First-principles data

| compound | case | method | remark | calculated median Γ-point band gap including tail states [eV] |
|---|---|---|---|---|
| glassy GeSe<sub>2</sub> | cell size: 102 atoms, number of cells: 5 | PBE0-D3(BJ) on r²SCAN+rVV10 geometries | a learned potential made the glass | 2.36 |